Calculated properties

| Formula | Case | Functional | Remark | Result |
|---|---|---|---|---|
| aqueous cleavage of the Al-O bond of Al(OH)2(H2O)-OSi(OH)3 (a cluster model of a silicate of Al) by water (helped by NH3) | hydrolysis in 1 M etchant with 3 extra explicit solvent waters | r²SCAN-D4/SMD//B3LYP-D4 | this method missed its lab check; the change with temperature is unreliable; the metal has fewer neighbors than in many solids, so may react far more easily than its film; the metal may hold too few waters; ωB97M-V's barriers on metals are below measured ones; forms with a further bridge, which can be much lower, were left out | log10 of the Eyring rate constant per bond (s⁻¹) at 80 °C and 1 M etchant 1.4 |
| 180° domain wall on the (101̄0) plane in wurtzite CuI | IDB* (zigzag) inversion domain wall, biaxial strain -3% normal to the polar axis | LDA on r²SCAN+rVV10 geometries | not checked against measurements; a lower form on the path isn't counted | Peierls barrier of the domain wall per unit area 209.3 mJ/m² |
| gas-phase abstraction Ru(C6H6)(chd) + H → Ru(cyclo[CH2CHCHCHCHCH])(C6H6) + H2 | chd: 1,3-cyclohexadiene | transition-state theory with Eckart tunneling on ωB97M-V//ωB97X-D3(BJ) | not checked against measurements | log10(k_∞/cm³ molecule⁻¹ s⁻¹) at 100 °C -13.2; log10(k_∞/cm³ molecule⁻¹ s⁻¹) at 200 °C -12.8; log10(k_∞/cm³ molecule⁻¹ s⁻¹) at 300 °C -12.5; log10(k_∞/cm³ molecule⁻¹ s⁻¹) at 400 °C -12.2 |
| CH3NH adsorbed on Al/Rh-terminated RhAl(110) | - | RPBE//rev-vdW-DF2 | the same calculation in rev-vdW-DF2 missed its lab check | energy of formation from CH₄(g), NH₃(g) and H₂(g) 1.22 eV |
| amorphous In-Ga-Zn oxide (In:Ga:Zn = 4:1:1) | O atom (bonded to 4 In at 2.10 to 2.23 Å), defect-free, quenched sample 2 | r²SCAN with semicore states | such values missed their lab check; a learned potential made the glass; the sign means little, as η is near 1 | ¹⁷O quadrupolar coupling constant C_Q -2.59 MHz |
| oxidation of the Ge–Ge bond in the germanium cluster model GeF₃–GeH₃ by HO₂⁻ in aqueous solution | 3 additional explicit water molecules, 1 M etchant, stepwise oxidation | LC-ωPBE-D3(BJ)/SMD//B3LYP-D4 | this method missed its lab check; the vibrations don't confirm a saddle | Gibbs energy of the fifth transition state relative to the separated reactants (Ge-O forms and Ge-O breaks, 25 °C) 28.3 kJ/mol |
| a-In–Ga–Zn–O with cation ratio In:Ga:Zn = 2:1:2 | Zn atom (bonded to 4 O; to 5 O without the defect; 2.95 Å from the defect) at interstitial H (charge -1; as H on metal; nearest metals Zn at 1.8 Å, In at 1.8 Å, Zn at 3.0 Å, Ga at 3.0 Å and In at 3.0 Å) | DFT-r2SCAN | not checked against measurements; a learned potential made the glass; usually not the lowest form at this charge; includes a lasting rearrangement of the glass; without the cell's charged background, about 0.2 eV higher per unit of positive charge; with the core hole its sign may differ | initial-state Zn 1s core-level shift (CLS) from the mean Zn binding energy in the defect-free film -0.21 eV; initial-state ΔBE(Zn 1s) vs. the same atom without the defect 0.10 eV |
| amorphous SiO₂ with 4.1 OH groups/nm² | Cl atom (in Cl2Ta; bonded to Ta) of the adsorbed product of the step O-H* + (O)2TaCl3* → (O)3TaCl2* + HCl (earlier: TaCl5 binds at O-H and loses Cl as HCl, then the grafted group loses Cl as HCl to another O-H), areal coverage of 0.69 per square nanometer | r²SCAN ΔSCF on r²SCAN+rVV10 geometries | not checked against measurements; one small patch, and a learned potential made the glass; the surface is metastable, as it has a lower form; the product may have lower forms | shift in chlorine 2p3/2 binding energy from the average for nonequivalent chlorine atoms bonded to tantalum in TaCl₅ vapor -0.21 eV; initial-state part of the Cl 2p3/2 shift (relative to Cl bonded to Ta in gaseous TaCl5, the mean over its unlike such atoms) 0.21 eV; final-state (screening) part of the Cl 2p3/2 shift (relative to Cl bonded to Ta in gaseous TaCl5, the mean over its unlike such atoms) -0.42 eV |